amorphous InGaZnO4 of low density (5.53 g/cm³), O atom (bonded to 1 Ga and 2 Zn at 1.79 to 1.99 Å), defect-free, quenched sample 3 / LAK on r²SCAN geometries (remark: such values missed their lab check; a learned potential made the glass) / ¹⁷O quadrupole coupling C_Q (eQV_zz/h): 4.42 MHz
amorphous SiO$_2$ surface with OH at an areal density of 4.1 nm⁻², O atom (in C5H13O2Si; bonded to C and Si; accepting an H bond from O; one of 2 alike) of the adsorbed product of the step O-H* + Si(nPr)(OMe)3 → O-Si(nPr)(OMe)2* + MeOH, surface concentration Γ = 0.69 nm⁻² / r²SCAN on r²SCAN+rVV10 geometries (remark: one small patch, and a learned potential made the glass; the surface is metastable, as it has a lower form; the product may have lower forms) / Bader charge on O in the ground state: -1.40 e / O Bader charge (core-hole state, incl. hole charge): -0.79 e / extra electrons in the adsorbate's Bader volumes with the core hole relative to the ground state (overestimate of charge transfer): 0.10